DFT results

ThGeS₄ (I4₁/amd); r²SCAN+rVV10; electron mass m* in the basal (ab) plane 0.50 m0; electron mass parallel to the c-axis 0.16 m0
FeSbO₄ (Cmmm); r²SCAN+U; electron effective mass along the a axis 0.42 m0; electron mass parallel to the c-axis 0.51 m0; electron effective mass along b 1.0 m0
CsRuIO6 (P312); r2SCAN; electron mass m* in the basal (ab) plane 19 m0; electron mass parallel to the c-axis 33 m0
VCaF₆ (C2/m); r²SCAN+U; electron effective mass along b 9.9 m0; conduction-band effective mass at 9° from the c axis 12 m0; effective electron mass at 9° to the a* axis 24 m0
Ta₂BaTl₂O₇ (I4/mmm); r2SCAN; electron mass m* in the basal (ab) plane 0.32 m0
TiLiCsCl₆ (P312); r²SCAN+rVV10; electron mass m* in the basal (ab) plane 7.8 m0; electron mass parallel to the c-axis 42 m0
NaLa2PaS6 (R3); r²SCAN+rVV10; electron mass m* in the basal (ab) plane 24 m0; electron mass parallel to the c-axis 31 m0
Tl₂H₂Se (C2/m); r²SCAN+rVV10; electron effective mass at 13° from the a axis 0.21 m0; electron effective mass along b 0.41 m0; electron effective mass along a direction 13° from the reciprocal axis c* 0.84 m0